Computed values

[DFT (PBEsol)] WTi(010) (Cmmm, orthorhombic), film 9.0 angstroms in thickness: DOS within ~0.2 eV of EF = 1.417 states/eV per atom
[PBE+D3(BJ)] ZrSeTe (P3m1), sheet, 3 layers: DOS within ~0.2 eV of EF = 0.250 states/eV per atom
[DFT (PBEsol)] NiPdSi(10-10) (P-62m, hexagonal), film 16.0 angstroms in thickness: DOS within ~0.2 eV of EF = 0.304 states/eV per atom
[DFT (PBEsol)] Co2FeSi6(10-10) (P-3m1, trigonal), film 9.8 angstroms in thickness (remark: doubtful): DOS within ~0.2 eV of EF = 0.648 states/eV per atom
[DFT (PBEsol)] LuGa3, (111) film, about 10 Å thick, with In for the outermost Ga (remark: doubtful): DOS within ~0.2 eV of EF = 0.467 states/eV per atom
[MS2] Mo2W5(110) (C2/m, monoclinic), film 8.6 angstroms in thickness: DOS within ~0.2 eV of EF = 0.829 states/eV per atom
[rev-vdW-DF2] hcp Tc (P63/mmc): DOS within ~0.2 eV of EF = 0.986 states/eV per atom, ⟨vF⟩ = 5.607 10⁵ m/s
[revPBE+D3(BJ)] orthorhombic silver(II) fluoride, two-dimensional crystal, 1 ML: DOS within ~0.2 eV of EF = 0.831 states/eV per atom
[DFT (PBEsol)] dhcp aluminum(0001) (P6_3/mmc, hexagonal), film 7.0 angstroms in thickness (remark: doubtful): DOS within ~0.2 eV of EF = 0.301 states/eV per atom
[DFT (PBEsol)] NbWO4 (Cmmm, orthorhombic): DOS within ~0.2 eV of EF = 0.499 states/eV per atom
[AM05] ε-tantalum nitride (P-62m, hexagonal): DOS within ~0.2 eV of EF = 0.100 states/eV per atom
[DFT (PBEsol)] RuZnB4 (Pmm2): DOS within ~0.2 eV of EF = 0.383 states/eV per atom